Calculated properties

PET-MAD-S 1.6 (machine-learned potential) predicts that a (110)-oriented CsCl-type VMn surface (4.0-Å-thick slab) has a surface energy γ of 3.49 J/m2.

PET-MAD-S 1.6 (machine-learned potential) predicts that a (001)-oriented MgAl surface (No. 227) (8.5-Å-thick slab) has a surface energy γ of 0.89 J/m2.